DFT results

ordered Ga<sub>0.25</sub>Al<sub>0.75</sub>Sb<sub>0.25</sub>As<sub>0.75</sub> [P3m1] (+2.4% biaxial strain parallel to (0001)) was studied in DFT-HSE06, where its computed lowest direct bandgap equals 0.529 eV, its elastic strain energy equals 12.97 meV per atom and its average in-plane stress (tensile positive) equals 3.425 GPa.
Within DFT-HSE06, PdPbS (palladium lead sulfide) [Pca2<sub>1</sub>] (in the unit cell of PdSnS) is found to have a computed band gap of 0.0 eV.
In the lab, TaCo2 (α, MgZn2 type, P63/mmc) shows a density of 12.73 g/cm³ (X-ray density, X-ray diffraction). Within DFT-PBEsol, the Ta-Co compound TaCo<sub>2</sub> [C2/m] is found to have a cell parameter a of 8.036 Å, a lattice parameter b of 3.733 Å, a cell parameter along the c axis of 5.105 Å, a volumetric mass density of 13.39 g/cc, a nearest-neighbor distance averaged over all atoms of 2.507 Å and a cell angle beta (conventional cell) of 104.5 deg.
Within DFT-HSE06, the Ba-Ni-Cu compound Ba<sub>6</sub>NiCu [P-31c] is found to have a mean atomic volume of 52 A^3/atom.
ordered In<sub>2</sub>S<sub>2</sub>Te<sub>0.5</sub>Se<sub>0.5</sub> [Cm] was studied in rev-vdW-DF2, where its mean atomic volume equals 25 A^3/atom.
Ti<sub>2</sub>Co<sub>3</sub>NiSiGe<sub>3</sub> [P1] (uniaxial strain ∥ [100]: -1%) was studied in MACE-MPA-0 (machine-learned potential), where its mean atomic volume equals 14 A^3/atom.
Within DFT-PBEsol, LaCuCdAs<sub>2</sub> (lanthanum copper cadmium arsenide) [P3m1] is found to have a lowest optical-branch frequency at the BZ center (negative for an imaginary mode) of 55.97 1/cm.
Within DFT (LDA), Tl2LiMnH6 [P-3m1] is found to have a net magnetic moment μ of 0.2 Bohr magnetons per atom.
SrP2PtO6 [R-3] (on the lattice of SrB2PtO6) was studied in DFT-PBEsol, where its median photon energy hν for optical transitions equals 6.337 eV.
Within DFT (LDA), the Ta-Rh-Co compound TaRhCo<sub>2</sub> [P4/mmm] (-2% biaxial strain parallel to (100)) is found to have a density of states within about 0.2 eV of the Fermi energy of 0.893 states/eV per atom and a Fermi velocity averaged over the Fermi surface of 3.027 10⁵ m/s.
Within DFT-r2SCAN, K<sub>2</sub>MnCl<sub>4</sub>Br<sub>2</sub> [I4/mmm] (remark: doubtful: it includes the strain energy of another functional's geometry) is found to have a formation energy of -1.6 eV per atom.
Experiment gives PbCO3 (Pnma) at ambient pressure a band gap of 4.4 eV. PbCO<sub>3</sub> [Pmmn] (at a pressure of 4 GPa) was studied in revPBE0, where its computed band gap equals 5.7 eV.
Within HSEsol, CrFeB<sub>4</sub> (chromium iron boride) [P6/mmm] (remark: doubtful: it relaxed to a cell whose proportions differ from the given one's by over 8%) is found to have a net magnetic moment μ of 1.0 Bohr magnetons per atom.
In the lab, unstrained W (Im-3m) shows a band gap of 0 eV (a metal, no gap). Within HSEsol, body-centered cubic W (uniaxial strain ∥ [110]: -0.5%) is found to have a computed band gap of 0.0 eV.
Within DFT-r2SCAN, CaPdAl6 [P4/mmm] is found to have a mean atomic volume of 19 A^3/atom.
Mg<sub>2</sub>SnO<sub>3</sub> (magnesium tin oxide) [P2/m] was studied in DFT-r2SCAN, where its reflectance at 589 nm equals 21.33 %, its 589 nm refractive index equals 2.636, its imaginary part of the refractive index at 589 nm equals 0.427, its 193 nm refractive index equals 1.937 and its imaginary part of the refractive index at 193 nm equals 1.008.
ScAsO<sub>4</sub> [P2<sub>1</sub>/c] was studied in vdW-DF-cx, where its electron effective mass equals 0.50 m_e.
Within DFT-PBEsol, InSc3N4 [Imm2] (on the lattice of GaSc3N4) is found to have a bulk modulus B<sub>0</sub> of 212 GPa.
Within HSE06+D3(BJ), W2SeTe3 [Pm] (+1.5% biaxial strain in the (001) plane) is found to have a computed band gap of 0.0 eV.
ordered LaTa<sub>0.5</sub>Nb<sub>0.5</sub>O<sub>4</sub> [C2] (+0.8% biaxial strain parallel to (100)) was studied in DFT-PBEsol, where its mean atomic volume equals 14 A^3/atom.
Within DFT-PBEsol, Nb7Co [Im-3m] is found to have a net magnetic moment μ of 0.0 Bohr magnetons per atom.
the Cr-Fe-Pt compound Cr<sub>3</sub>Fe<sub>2</sub>Pt [P3m1] was studied in DFT-PBEsol (remark: without LO-TO splitting), where its highest Γ-point phonon frequency equals 336 1/cm.
Within DFT-HSE06, the Ta-Pd-Au compound TaPd<sub>2</sub>Au [I4/mmm] is found to have a bulk modulus B<sub>0</sub> of 222 GPa.
Within DFT (LDA), CoB<sub>2</sub>O<sub>4</sub> [C2/c] (+−+− spin arrangement) is found to have a density of states within about 0.4 eV of the Fermi energy of 0.587 states/eV per atom, a maximum site-projected spin moment of 2.350 μ_B and an E − E(parallel-spin start) of 399.2 meV per Co atom.
MoS<sub>2</sub> (molybdenum sulfide) [P6<sub>3</sub>mc] was studied in r2SCAN+D3(BJ) (remark: doubtful), where its cell parameter along the c axis equals 11.92 Å.
the Mn-Co-Pt compound Mn<sub>4</sub>Co<sub>3</sub>Pt [P4/mmm] (in the unit cell of Mn<sub>4</sub>Co<sub>3</sub>Ni) was studied in DFT-PBEsol, where its net magnetic moment μ equals 2.1 Bohr magnetons per atom.
CoTe (cobalt telluride) [I4/m] was studied in DFT-PBEsol, where its bulk modulus B<sub>0</sub> equals 107 GPa.
NiBaO3 [#186] ((10-10)-plane biaxial strain: -1%) was studied in DFT-PBEsol, where its hole effective mass m<sub>h</sub>* harmonically averaged over directions equals 1.997 m_e, its elastic strain energy equals 1.622 meV per atom and its average in-plane stress (tensile positive) equals -1.870 GPa.
Within DFT-PBEsol, CaMnRhP2 [I-4m2] is found to have a cell parameter a of 3.937 Å, a cell parameter along the c axis of 9.645 Å, a volumetric mass density of 5.772 g/cc and a nearest-neighbor distance averaged over all atoms of 2.436 Å.
ordered TaPdGe<sub>0.5</sub>Si<sub>0.5</sub> [Pmc2<sub>1</sub>] was studied in DFT-PBEsol, where its density of states within about 0.4 eV of the Fermi energy equals 0.525 states/eV per atom, its polycrystalline shear modulus in the Voigt-Reuss-Hill approximation equals 77.71 GPa, its aggregate Young's modulus Y (VRH) equals 207.8 GPa, its isotropic Poisson ratio (VRH) equals 0.337, its isotropic aggregate V<sub>P</sub> equals 5.057 km/s and its polycrystalline transverse sound velocity equals 2.507 km/s.
the Y-Ni-Zn compound Y<sub>2</sub>NiZn [P4/mmm] was studied in DFT-HSE06, where its Debye temperature derived from elastic moduli equals 282.5 K.
SrIrRhO6 [P-31m] was studied in optB88-vdW, where its density of states within about 0.4 eV of the Fermi energy equals 0.742 states/eV per atom, its spin polarisation in the vicinity of the Fermi level equals 3.28 % and its maximum site-projected spin moment equals 0.448 μ_B.